Within LDA, AlBPSb (#156) is found to have a hole conductivity effective mass (directional harmonic mean) of 0.295 m0.
wurtzite InSb (#186) was studied in PBEsol, where its bulk modulus equals 44 GPa. When InSb (F-43m) is measured, the bulk modulus is 46.9 GPa (298 K, adiabatic).
Within BLYP, rock-salt SSc (#225) (+0.75% (110) biaxial strain) (remark: without LO-TO splitting) is found to have a highest phonon wavenumber at q = 0 (without LO–TO splitting) of 267 cm^-1.
Cu3S4Zn (#156) was studied in r2SCAN, where its calculated density equals 4.476 g/cm^3, its ⟨dNN⟩ equals 2.252 angstrom, its a-axis length equals 3.671 angstrom, its unit-cell parameter c equals 12.21 angstrom and its average Cu-site bond length (4 nearest neighbors) equals 2.251 angstrom.
BiSb5Se6 (#156) was studied in PBEsol+D3(BJ), where its calculated band-gap energy equals 0.00 eV.
BaO3Ta (#221) was studied in r2SCAN, where its a-axis length equals 4.096 angstrom, its calculated density equals 8.853 g/cm^3, its ⟨dNN⟩ equals 2.217 angstrom, its shortest Ta nearest-neighbour distance equals 2.048 angstrom and its maximum first-shell Ta–neighbour separation r_max equals 2.048 angstrom.
Within revPBE, ordered InP0.5As0.5 (#115) (+3% (001) biaxial strain) is found to have a volume per atom of 29.2 Å^3/atom.
tetragonal CaTiO3 (I4/mcm) (-3% uniaxial strain along [110], other dimensions held) was studied in r2SCAN, where its ⟨dNN⟩ equals 2.022 angstrom, its shortest O nearest-neighbour distance equals 1.904 angstrom and its maximum first-shell O–neighbour separation r_max equals 1.951 angstrom.
Within PET-OMat-S (machine-learned potential), ordered MnS0.5Se0.5 (#12) (+1.6% [001] uniaxial strain, lateral dimensions fixed) is found to have a ΔE vs. the undeformed cell of 0.747 meV/atom and an applied uniaxial stress (σ > 0 for tension) of 0.866 GPa.
Within PET-OMat-S (machine-learned potential), Fe4MnNb (#187) (+1% (0001) biaxial strain) is found to have a volume per atom of 12.6 Å^3/atom.
Within PBE, RuNiGe2 (Pmn21) is found to have a volume per atom of 14.4 Å^3/atom.
Within PBE, CuIn5O8 (F-43m) (+1.5% uniaxial strain along [001]) is found to have a volume per atom of 13.8 Å^3/atom.
Within MS2, HfLaNaO6Sn (#82) ([110] axis strained uniaxially by -1.6%) is found to have a hole conductivity effective mass (directional harmonic mean) of 1.718 m0.
Within SevenNet-0 (machine-learned potential), Rh is found to have a bulk modulus of 253 GPa. In experiments on Rh (Fm-3m), the bulk modulus is 270.4 GPa (measurement temperature between 1 and 300 K).
C4SSeTe2Tl8 (#160) (-2% (11-20) biaxial strain) was studied in r2SCAN, where its ΔE vs. the undeformed cell equals 5.248 meV/atom and its average in-plane stress (tensile positive) equals -1.762 GPa.
HfSSe (#164) (+1.5% (0001) biaxial strain) was studied in PBE+D3(BJ), where its volume per atom equals 23.5 Å^3/atom.
Within HSE06@PBE, Ag2PdP2O7 (C2/c) (+2% biaxial strain in the (010) plane, other dimensions held) is found to have a calculated band-gap energy of 3.02 eV.
Within PBE, AlC2Ti (#123) is found to have a bulk modulus of 214 GPa.
NaAuO (P4/mmm) was studied in PBE, where its calculated density equals 7.942 g/cm^3, its ⟨dNN⟩ equals 2.188 angstrom and its a-axis length equals 3.461 angstrom.
Within PBE+D3(BJ), S4Se4Sn3Ti (#156) (+0.75% (0001) biaxial strain) is found to have a ΔE vs. the undeformed cell of 1.020 meV/atom and an average in-plane stress (tensile positive) of 0.989 GPa.
Hf2Si4VW (#47) was studied in rev-vdW-DF2, where its volume per atom equals 15.6 Å^3/atom.
Within PET-MAD-S 1.6 (machine-learned potential), BAlN2 (P3m1) is found to have a volume per atom of 8.2 Å^3/atom.
InGa2Al3N6 (Cm) was studied in r2SCAN, where its average electron effective mass equals 0.25 m0.
Hg4Te3Se (P-43m) was studied in PBE0, where its calculated direct gap Eg,dir equals 0.772 eV.